Computed values

According to rev-vdW-DF2, an ordered monolayer of the phosphonic acid C12H24F3O3P (R-PO(OH)2 → RPO3H* + H*, R = 12,12,12-trifluorododecyl, H* on a surface anion) on pristine (10-10) surface of wurtzite ZnO (packing density 2.39 molecules/nm², 2 per supercell) (remark: protons moved, so the layer isn't quite the equation's product) has a tail gauche bond count of 0 per cell, a number of adsorbate–surface bonds averaged over the molecules of 2 per molecule and an average adsorbate–substrate bond length d(O–Zn) of 1.94 angstrom.